Task: estimate the HSE06 on r2SCAN+rVV10 geometries result for wurtzite Al₀.₆₇Sc₀.₃₃N doped with 12.5% Y on the cation sites (σ = 0, single SQS configuration, Al₂₆Sc₁₆Y₆N₄₈) (remark: this method missed its lab check).
Answer: computed electronic band gap (counting any defect levels) 4.2 eV

Task: estimate the r2SCAN ΔSCF result for a Zn atom (neighbours O at 1.93, 1.93 and 2.01 Å; H at 1.78 Å; nearest metal Zn at 2.71 Å; 1.78 Å from the defect) at an O vacancy holding one H (charge +1; as H on metal; the missing O was bonded to 4 Zn; nearest metals Zn at 1.8 Å, Zn at 1.9 Å, Zn at 1.9 Å, Zn at 2.7 Å and Ga at 3.8 Å) in amorphous GaZnO_x (Ga/Zn = 1/5) (remark: not checked against measurements; a learned potential made the glass; without the cell's charged background, about 0.2 eV higher per unit of positive charge).
Answer: zinc 2p core-level binding energy minus its mean value in the film without defects 0.51 eV

Q: What does r2SCAN+rVV10 give for a full inhibitor layer of isopropanol (bound by iPrOH → C3H7O* + H*, opening a bond of the surface) on amorphous Si₃N₄, surface groups: 4.3 NH₂/nm² + 4.3 NH/nm² (grafting density 1.7 molecules/nm², 1.16 nm² simulation cell) (remark: one more molecule would fit; one patch of a glass that a learned potential made; sensitive to the site; the slab has a lower form; this layer may not form)?
A: The mean surface-adsorbate O-Si bond length is 1.65 Å, the mean Bader charge of the largest adsorbed fragment of a molecule is -0.85 e and the μ_cell(inhibited) − μ_cell(uninhibited), positive for the positive end outward is 0.08 e Å.

Task: estimate the RPBE result for diffusion of silver along a Σ7 (321)[-111] symmetrical tilt grain boundary in face-centered cubic gold (remark: the same calculation in r2SCAN missed its lab check).
Answer: E_seg relative to the most stable bulk Au site (negative = bound) -0.01 eV

Q: What does RPBE//rev-vdW-DF2 give for MoCp(NO) adsorbed on Mo(110) (remark: the same calculation in rev-vdW-DF2 missed its lab check)?
A: The formation energy referenced to solid Mo and gas-phase CH₄, NH₃, H₂O and H₂ is 6.99 eV.

Q: What does r2SCAN+rVV10 give for one NH3 molecule in amorphous SiBCN with 8% H (modelled as Si28B24N54C8H10) (at one cell's lowest site, centred 1.88 Å from the nearest atom of the undisturbed glass, closest contact N to B 1.57 Å) (remark: not checked against measurements; the glass is a bond-switching model; for the intact gas, which may also react with the glass)?
A: The energy of solution from the gas phase (negative if energetically favourable) is -1.22 eV and the vibrational zero-point contribution to the solution energy E_sol is 0.18 eV.

Q: What does r2SCAN-D4//ωB97X-D3(BJ) give for O atom elimination from In(O)H upon gas-phase electron capture to leave the InH⁻ anion (remark: not checked against measurements)?
A: The minimum energy thermochemically required for the reaction at 0 K is 3.13 eV.

Q: What does HSE06-D3(BJ)//r2SCAN+rVV10 give for the reaction AsH3(g) → AsH2* + H* (dissociative adsorption) at the two atoms of one dimer (bare Si and bare Si) on clean Si(001)-(2×1) modelled with a four-dimer supercell (periodic surface cell, 1.18 nm²) (remark: r2SCAN+rVV10 missed its lab check on barriers)?
A: The activation energy with respect to the adsorbed reactant is 0.65 eV, the ETS relative to separated reactants is -0.54 eV and the ΔE‡_rev is 2.06 eV.

Q: What does PBEsol + transition-state theory with r2SCAN vibrations give for ZrSi [Cmcm] (stoichiometric crystal) (remark: the same calculation in r2SCAN missed its lab check on diffusion in compounds; a lower path may exist)?
A: The activation energy for net-transport (non-tracer) diffusion of Si along the c axis at 300 °C is 3.16 eV, the log10 of the mass-transport (non-tracer) diffusion coefficient of Si along the c axis in cm²/s at 100 °C is -44.5, the log10 of the mass-transport (non-tracer) diffusion coefficient of Si along the c axis in cm²/s at 300 °C is -29.6 and the log10 of the mass-transport (non-tracer) diffusion coefficient of Si along the c axis in cm²/s at 400 °C is -25.5.

Q: What does HSE06 on r2SCAN geometries give for rhombohedral InGaZnO₄ (R3m) with Nb substituting for 11.1% of the Ga (1.4×10²¹ dopants per cm³) (Ga/Zn layer-ordered crystal, periodic neutral dopants on Cs sites, pristine r2SCAN cell, no SOC) (remark: not checked against measurements)?
A: The computed host Eg without dopants is 2.995 eV.

Task: estimate the r2SCAN+rVV10 result for single Zn atom on freestanding pristine monolayer 1T-HfS₂ (remark: this method missed its lab check; may not be converged).
Answer: saddle-point energy for passing through, measured from the free-atom limit 3.23 eV and transition-state energy of through-layer migration, bulk zinc as reference 4.92 eV

Task: estimate the ωB97M-V/SMD//B3LYP-D4 result for the first transition state in the aqueous cleavage of the Ge-H bond of Ge(GeH3)(OH)2-H (a cluster model of germanium) by F⁻ (3 further explicit waters, etchant at 1 mol/L, associative path; at this point: Ge-F forms).
Answer: Ge(central)–H(leaving) Wiberg index 0.91, IAO-derived charge of the germanium center 1.05 e, IAO partial charge of the leaving hydrogen atom -0.11 e and Wiberg index for the partially formed Ge-F bond 0.10

Q: What does r2SCAN-D4//PBE0-D3(BJ) give for the gas-phase reaction MgCp2(PH3) → MgCp2 + PH3 (remark: not checked against measurements; a ligand is only loosely held)?
A: The bond dissociation energy at 298 K (as an enthalpy) is 6.1 kJ/mol.

Q: What does DFT (r2SCAN) give for an In atom (neighbours O at 2.03, 2.12, 2.14, 2.21 and 2.24 Å; nearest metal Zn at 3.04 Å; 4.92 Å from the defect) at an O vacancy holding one H (charge 0; as H on metal; the missing O was bonded to 2 In and 2 Zn; nearest metals In at 2.0 Å, Zn at 2.1 Å, In at 2.2 Å, Zn at 2.3 Å and Zn at 3.0 Å) in amorphous InZnO_x (In/Zn = 1/1) (remark: a learned potential made the glass; it may ionize in a larger cell; this form is never the stable one in HSE06)?
A: The spin-up minus spin-down s-electron count in the atomic PAW sphere is 0.002 electrons, the on-site p spin magnetisation within the PAW radius is 0.004 electrons and the d-projected spin population within the atomic PAW sphere is 0.005 electrons.

Q: What does a mean-field microkinetic model on RPBE//rev-vdW-DF2 (worse than guessing on published processes) give for thermal ALD of RhSi on Si-terminated MnP-type RhSi(011) (axes b < a < c) from Rh(acac)(CO)2, then SiH3Cl (doses: 10 Pa for 2 s then 100 Pa for 10 s, with 5 s purges, acac: acetylacetonate) (remark: this model missed its lab check; growth from the precursor alone may be false; the precursor already loosens a ligand as it lands; the model has no sink for the precursor's carbon, so any that stays limits growth; some by-products' volatility is assumed; saturation is unsure, as dense layers rebuild the surface; self-limited growth, with solid SiO2 favoured)?
A: The net areal density of Rh atoms added per cycle at 300 °C is 0.23 atoms/nm², the net areal density of Si atoms added per cycle at 300 °C is 0.31 atoms/nm², the net areal density of Rh atoms added per cycle at 400 °C is 4.3 atoms/nm² and the net areal density of Si atoms added per cycle at 400 °C is 5.0 atoms/nm².

Task: estimate the RPBE result for an adsorbed nickel cluster of 6 atoms on clean NiAl(110) (lowest-energy isomer identified, without surface reaction) (remark: the same calculation in r2SCAN+rVV10 missed its lab check; a larger cell may hold a lower, longer shape).
Answer: energy cost of dividing into two surface-bound clusters with 4 and 2 atoms 0.91 eV